First-principles data

r2SCAN with semicore states predicts that an In atom (bonded to 7 O at 2.12 to 2.52 Å) in amorphous In-Ga-Zn oxide (In:Ga:Zn = 1:1:2) (defect-free, quenched sample 5) (remark: such values missed their lab check, which had only other elements; a learned potential made the glass) has a nuclear quadrupole interaction constant C_Q(¹¹⁵In) of -111 MHz.
r2SCAN+rVV10 predicts that the reaction O-H* + Ru(C6H6)(chd) → O-Ru(C6H6)(chd·H)* (Ru(C6H6)(chd) = (benzene)(1,3-cyclohexadiene)ruthenium) on amorphous MoO3 slab with a surface OH density of 4.1 per nm², modeling the native oxide on molybdenum (in-plane cell area 1.46 nm²) (remark: not checked against measurements; one patch of a glass that a learned potential made) has an energy of the adsorbed products relative to the separated reactants of -1.79 eV.
r2SCAN ΔSCF on r2SCAN+rVV10 geometries gives a surface Ru atom (bonded to 6 Al and 4 Ru, and to Cl of the adsorbate; level with the adsorbate-free surface's top heavy atom; one of 2 alike) beside reacted ClF3 (split into Cl (on Al and Ru), F (on Al and Ru) and 2 × F (on Al)) on clean RuAl(110) (surface concentration Γ = 1.00 nm⁻²) (remark: its lab check passed, but had no case like this; other products may be lower) a Ru 3d5/2 CLS relative to the substrate component of -0.13 eV, a ΔBE_initial(Ru 3d5/2) vs. substrate peak of -0.04 eV and a final-state (screening) contribution to the Ru 3d5/2 binding energy shift from the substrate line of -0.09 eV.
r2SCAN+rVV10 predicts that bis(acetylacetonato)dioxomolybdenum adsorbed on AlN(0001) with 0.75 ML NH2 + 0.25 ML NH3 on the surface Al atoms (in-plane cell area 1.00 nm²) (remark: crowded by its periodic images; the polar slab has an unscreened field) has a change in the surface-normal dipole moment per cell on adsorption, positive if its positive end is on the vacuum side of 0.12 e Å, a zero-point correction to the adsorption energy, ΔE_ZPE of 0.02 eV and a harmonic adsorption entropy at 250 °C and 1 bar of -214 J/(mol K).
DFT (r2SCAN) predicts that a freestanding 1.1 nm (111) film of Rh [Fm-3m, No. 225] (5 atomic layers thick, top surface covered by an ordered nitrogen overlayer at 8 atoms nm⁻², T = 300 K, current ∥ [1-21]) (remark: not checked against measurements; magnetic here, unlike the bulk, perhaps spuriously; functionals differ widely on its moments; the adsorbed layer is unstable against desorbing as molecules) has a ballistic Landauer conductance per unit width at μ − E_F = -0.2 eV of 22.2 G₀/nm, a ballistic Landauer conductance per unit width at μ − E_F = -0.1 eV of 22.2 G₀/nm, a ballistic Landauer conductance per unit width at μ − E_F = +0.1 eV of 20.8 G₀/nm and a ballistic Landauer conductance per unit width at μ − E_F = +0.2 eV of 20.3 G₀/nm.
DFT (r2SCAN) gives a Ta_Si center in β-Si3N4 (net spin moment: 0 μB for charge +1, 1 μB for charge 0) (remark: such values missed their lab check) an energy released on relaxing charge state +1 from the equilibrium geometry of charge state 0 to its own of 0.76 eV, a Huang–Rhys S of the final charge state +1 after a vertical transition at the geometry of charge state 0 of 16, a 1D effective phonon energy ħΩ, charge +1, +1/0 CCD of 37 meV, an energy released on relaxing charge state 0 from the equilibrium geometry of charge state +1 to its own of 0.71 eV, a Huang–Rhys S of the final charge state 0 after a vertical transition at the geometry of charge state +1 of 16 and a 1D effective phonon energy ħΩ, charge 0, +1/0 CCD of 35 meV.
DFT (LDA) predicts that brookite TiO2 with 6 Ge for Ti in 8 formula units (one quasi-random cell, stress-free) (remark: the same calculation in r2SCAN+rVV10 missed its lab check; these methods wrongly put other TiO2 phases below rutile; the brookite cell's phonons weren't tested) has an E_rel (rutile reference) of 104.8 meV per formula unit.
ωB97X-D3(BJ) predicts that the transition state of the gas-phase ligand exchange Rh(CH2CHCH2)3 + SiH3N(CH3)2 → Rh(CH2CHCH2)2(N(CH3)2) + SiH3CH2CHCH2 (step 1 of 2 along the singlet reaction coordinate) has a r_Rh–C (bond cleaved in the reaction) of 2.30 Å, a Mayer bond order of the reaction's scissile Rh–C bond of 0.74, a r_Si–N (bond cleaved in the reaction) of 1.86 Å, a Mayer bond order of the reaction's scissile Si–N bond of 0.72, a rhodium–nitrogen distance for the bond that the reaction forms of 2.27 Å and a Mayer bond order of the new Rh–N bond made by the reaction of 0.29.
r2SCAN+rVV10 gives La-doped wurtzite Al0.67Sc0.33N with La on 16.7% of cation sites ((0001) thin film under -3% biaxial strain, one quasirandom Al24Sc16La8N48 supercell) a mean in-plane Born effective charge of Al (plane normal to c) of 2.68 e, an average cc component of the Born effective charge tensor of Al of 2.72 e, a mean in-plane Born effective charge of Sc (plane normal to c) of 3.12 e, an average cc component of the Born effective charge tensor of Sc of 3.31 e, a mean in-plane Born effective charge of La (plane normal to c) of 3.91 e and an average cc component of the Born effective charge tensor of La of 3.98 e.
DFT-PBEsol gives the [1-11] step on the (110) surface of Mo [Im-3m, No. 229] (one atomic layer in height, derived from (4 3 -1) without reconstruction, steps separated by terraces of width 8.9 Å) a step relaxation energy per period (unrelaxed minus relaxed) of 162 meV, an excess broken bonds over the flat terrace per repeat unit of the step edge (bond length ≤ 3.25 Å) of 2, a period along the step edge of 2.71 Å and a step height of 2.21 Å.
rev-vdW-DF2 predicts that CCC adsorbed on the Si-terminated Mo3Si(110) surface has a net charge of the adsorbed species by Bader analysis of -2.20 e, an adsorbate-induced work function change, one adsorbate per 1.35 nm² of 0.06 eV and a maximum harmonic vibrational wavenumber of the adsorbate of 1716 cm⁻¹.
rev-vdW-DF2 predicts that the band of the Ge-H stretch of GeH2 bonded to two Si (the lower in wavenumber of 2 such; one mode per cell) at the reacting site before the step Cl* + H* → HCl(g) (with both atoms from the first of two neighbouring top atoms that aren't dimerised (SiH-Cl and GeH-H); each site atom also has an outer H) on Si(001)-2×1 with adsorbed H on all spectator sites (2.4 nm² per periodic cell) has a ⟨d⟩ of the stretching bonds of 1.551 Å.
ωB97X-D3(BJ) predicts that an intermediate complex in the gas-phase protolytic reaction between AlCl3 and N2H4 forming Al(NH2NH)Cl2 and HCl (singlet, whose only reacting bonds are the old H-N and the new Al-N, off the path) has an entropy relative to the separated reactants at 298 K and 1 bar of -159.7 J/(mol K), a length of the extra chlorine-hydrogen bond connecting the two reaction partners of 1.94 Å, a Mayer bond order of the additional Cl–H bond between the two reactants of 0.29 and a sum of Hirshfeld atomic charges Σq over the fragment from reactant 1 of -0.33 e.
dielectric-dependent range-separated hybrid r2SCAN predicts that Nb on W's site in free-standing monolayer WS2 (2H) under 2% biaxial tension (remark: a charge is only barely stable) has a stable charge state at midgap Fermi level of -1 e, a highest stable charge state of 1 e and a smallest stable q (signed) of -1 e.
DFT (r2SCAN) gives an O atom (neighbours In at 2.11 Å (which has 5 O), In at 2.18 Å (6 O), In at 2.18 Å (6 O), In at 2.46 Å (6 O)) in amorphous 2:1:2 indium-gallium-zinc oxide (defect-free, melt-quenched sample 2) (remark: not checked against measurements; a learned potential made the glass) an initial-state ΔBE(O 1s) vs. the O mean in the defect-free film of 0.02 eV.
hybrid DFT (HSE06) predicts that fluorine adatom on free-standing single-layer 1T-PtSe2 (remark: such sites, shapes and spins missed their lab check) has a M_tot (spin only, q = +1) of 0.0 μ_B, a minimum F–Se distance for defect charge +1 of 1.75 Å, a height of fluorine above the surface atomic plane of the 2D layer (charge state +1) of 1.56 Å, a Bader partial charge on the F atom, cell charge +1 of -0.60 e, a M_tot (spin only, q = 0) of 1 μ_B and a minimum F–Se distance for defect charge 0 of 1.83 Å.